We ran LAK on r²SCAN geometries on a Zn atom (with a share of the trapped electrons; neighbours O at 1.95, 1.95 and 2.03 Å; nearest metal Zn at 2.69 Å; 2.57 Å from the defect) at interstitial H (charge -1; as a hydroxyl; nearest metals Zn at 2.4 Å, Zn at 2.6 Å, Zn at 2.7 Å, Zn at 2.9 Å and Zn at 3.0 Å) in amorphous oxide of In and Zn in the atomic ratio 1:5 (remark: such values missed their lab check; a learned potential made the glass; it may ionize in a larger cell; metals trap two of the electrons, and in HSE06 such forms are almost never as stable as charge +1) and found that its quadrupole coupling C_Q of ⁶⁷Zn is 22.9 MHz and its field-gradient asymmetry η is 0.79.

We ran HSE06 on r²SCAN geometries on a Zn atom (bonded to 5 O at 1.94 to 2.15 Å) in non-crystalline In–Ga–Zn oxide with [In]:[Ga]:[Zn] = 3:1:1 (non-defective cell, melt-quench realization 8) (remark: such values missed their lab check; a learned potential made the glass) and found that its quadrupole coupling C_Q of ⁶⁷Zn is 17.0 MHz.

We ran LAK on r²SCAN geometries on a Zn atom (bonded to 4 O; 2.54 Å from the defect) at interstitial H (charge -1; as a hydroxyl; nearest metals Zn at 2.5 Å, Ga at 2.5 Å, Zn at 2.5 Å, Ga at 2.6 Å and Ga at 3.0 Å) in amorphous oxide of Ga and Zn in the atomic ratio 1:1 (remark: such values missed their lab check; a learned potential made the glass; metals trap two of the electrons; includes a lasting rearrangement of the glass) and found that its quadrupole coupling C_Q of ⁶⁷Zn is -23.9 MHz.

When a Zn atom (bonded to 5 O; to 6 O without the defect; 2.72 Å from the defect) at an O vacancy with one H 2.6 Å away (charge -1; as H on metal; the missing O was bonded to 2 In and 2 Zn; the metals nearest to the vacant site are In at 1.6 Å, In at 1.9 Å, Zn at 2.6 Å, Zn at 2.7 Å and Zn at 2.9 Å) in non-crystalline In–Ga–Zn oxide with [In]:[Ga]:[Zn] = 5:1:6 is calculated with HSE06 on r²SCAN geometries (remark: such values missed their lab check; a learned potential made the glass; it may ionize in a larger cell; metals trap two of the electrons, and in HSE06 such forms are almost never as stable as charge +1), the quadrupole coupling C_Q of ⁶⁷Zn is -24.2 MHz.

We ran HSE06 on r²SCAN geometries on a Zn atom (bonded to 4 O; to 5 O without the defect; 3.46 Å from the defect) at an O vacancy with one H 2.7 Å away (charge -1; as H on metal; the missing O was bonded to 1 In and 2 Zn; the metals nearest to the vacant site are Zn at 1.2 Å, Zn at 1.8 Å, In at 2.3 Å, Ga at 2.9 Å and Ga at 2.9 Å) in amorphous InGaZnO4 (remark: such values missed their lab check; a learned potential made the glass; metals trap two of the electrons, and in HSE06 such forms are almost never as stable as charge +1; the sign means little, as η is near 1) and found that its quadrupole coupling C_Q of ⁶⁷Zn is -26.7 MHz.

When a Zn atom (with a share of the trapped electrons; neighbours O at 2.03, 2.06 and 2.44 Å; nearest metal Ga at 2.43 Å; 1.74 Å from the defect) at an O vacancy (charge 0; the missing O was bonded to 2 Ga and 1 Zn; nearest metals Ga at 1.7 Å, Zn at 1.7 Å, Ga at 2.4 Å, Ga at 3.2 Å and Ga at 3.5 Å) in amorphous oxide of Ga and Zn in the atomic ratio 2:1 is calculated with LAK on r²SCAN geometries (remark: such values missed their lab check; a learned potential made the glass; the sign means little, as η is near 1), the quadrupole coupling C_Q of ⁶⁷Zn is 21.3 MHz and the field-gradient asymmetry η is 0.97.

We ran HSE06 on r²SCAN geometries on a Zn atom (bonded to 4 O; to 5 O without the defect; 2.55 Å from the defect) at interstitial H (charge -1; as a hydroxyl; nearest metals Zn at 2.5 Å, In at 2.7 Å, In at 2.9 Å, In at 2.9 Å and In at 3.1 Å) in amorphous In-Zn oxide (In:Zn = 5:1) (remark: such values missed their lab check; a learned potential made the glass; it may ionize in a larger cell; metals trap two of the electrons, and in HSE06 such forms are almost never as stable as charge +1; includes a lasting rearrangement of the glass) and found that its quadrupole coupling C_Q of ⁶⁷Zn is -22.5 MHz.

When a Zn atom (bonded to 4 O; 1.55 Å from the defect) at an O vacancy (charge +2; the missing O was bonded to 4 Zn; nearest metals Zn at 1.6 Å, Zn at 1.9 Å, Zn at 2.2 Å, Zn at 2.5 Å and Zn at 3.1 Å) in amorphous Ga-Zn oxide (Ga:Zn = 1:5) is calculated with r²SCAN (remark: such values missed their lab check; a learned potential made the glass; includes a lasting rearrangement of the glass), the quadrupole coupling C_Q of ⁶⁷Zn is 36.8 MHz and the field-gradient asymmetry η is 0.44.

When a Zn atom (bonded to 4 O; 3.74 Å from the defect) at interstitial H (charge +1; as a hydroxyl; nearest metals Zn at 2.2 Å, Zn at 2.4 Å, Zn at 2.4 Å, Zn at 2.5 Å and Zn at 3.2 Å) in amorphous In-Ga-Zn oxide (In:Ga:Zn = 2:1:3) is calculated with HSE06 on r²SCAN geometries (remark: such values missed their lab check; a learned potential made the glass; includes a lasting rearrangement of the glass), the quadrupole coupling C_Q of ⁶⁷Zn is 17.4 MHz.

We ran LAK on r²SCAN geometries on a Zn atom (bonded to 4 O; 3.28 Å from the defect) at interstitial H (charge -1; as H on metal; nearest metals Zn at 1.8 Å, In at 1.8 Å, In at 2.7 Å, Zn at 3.3 Å and Zn at 3.3 Å) in non-crystalline In–Ga–Zn oxide with [In]:[Ga]:[Zn] = 3:2:1 (remark: such values missed their lab check; a learned potential made the glass; usually not the lowest form at this charge) and found that its quadrupole coupling C_Q of ⁶⁷Zn is -9.6 MHz.

When a Zn atom (bonded to 5 O at 1.96 to 2.20 Å) in amorphous In-Ga-Zn oxide (In:Ga:Zn = 2:1:2) (defect-free, quenched sample 7) is calculated with HSE06 on r²SCAN geometries (remark: such values missed their lab check; a learned potential made the glass), the quadrupole coupling C_Q of ⁶⁷Zn is 10.9 MHz.

We ran HSE06 on r²SCAN geometries on a Zn atom (neighbours O at 1.88, 1.93 and 1.99 Å; nearest metal Zn at 2.73 Å; 3.28 Å from the defect) at an O vacancy (charge +2; the missing O was bonded to 2 Ga and 1 Zn; nearest metals Ga at 1.8 Å, Zn at 1.9 Å, Ga at 2.7 Å, In at 3.1 Å and Zn at 3.1 Å) in non-crystalline In–Ga–Zn oxide with [In]:[Ga]:[Zn] = 1:3:6 (remark: such values missed their lab check; a learned potential made the glass) and found that its quadrupole coupling C_Q of ⁶⁷Zn is 40.5 MHz and its field-gradient asymmetry η is 0.82.